formula & symmetry & system & theory & avg. NN distance at the Si site (12 neighbors) [Å] \\
\hline
Ga$_2$Si & C2/m & constrained to the Ga$_2$Al lattice & DFT (PBEsol) & 2.828 \\
Ag$_6$Si & C2/m & - & r2SCAN meta-GGA & 2.904 \\